DFT results

* CaMg5La4 [#123], (110) surface plane, 11.1 Å film: r²SCAN surface energy 0.78 J/m²